Calculated properties

DFT-PBEsol gives monoclinic Pb₂TeSeO₆ (Pm, #6) (uniaxial strain ε = -3% along [010]) a length of lattice vector a of 4.478 Å, a length of lattice vector b of 5.503 Å, a cell parameter along the c axis of 6.708 Å, a theoretical density of 7.450 g/cc, a mean distance to the closest neighbouring atom of 1.942 Å and a minimum first-shell distance around O of 1.705 Å.